Simulation summary

Crystal, Space group, Case, Method, Remark, Result
KNaS, Pnma, "Cl on S's site, in the growth that favours it most", r2SCAN with HSE06 band edges, further charges may be stable, energy of formation for net charge +1 with the electron chemical potential at the VBM -2.06 eV; energy of formation for net charge 0 with the electron chemical potential at the VBM 1.48 eV
MgGaF5, C2221, "Sn on Ga's site, in the growth that favours it most", r2SCAN with HSE06 band edges, -, energy of formation for net charge +1 with the electron chemical potential at the VBM -4.39 eV; energy of formation for net charge 0 with the electron chemical potential at the VBM 1.74 eV; energy of formation for net charge -1 with the electron chemical potential at the VBM 8.07 eV